* Ba2SrMnReO8 (No. 160): DFT-PBEsol (remark: doubtful: two programs disagree under PBEsol) alloy formation enthalpy from the R-3m parent compounds Ba2SrMn2O8 and Ba2SrRe2O8 -6.827 meV atom⁻¹